Simulation summary

With transition-state theory on rev-vdW-DF2//r²SCAN+rVV10, we obtain for the reaction C12H28NSi* → CH3* + C11H25NSi* at a full inhibitor layer of (dimethylamino)dimethyl(octyl)silane (bound by SiMe2(nOct)(NMe2) → SiC12H28N* + ½ H2; 1.1 per nm²) on bare TiN(100) (1.78 nm² cell) (remark: r2SCAN+rVV10 missed its lab check on layers' densities and losses; a higher saddle may lie on the way; the products may lie far above their lowest places; the saddle may be that of another motion; with estimated vibrations) a decadic logarithm of the reverse reaction rate constant, k in s⁻¹, at 250 °C of 12.6.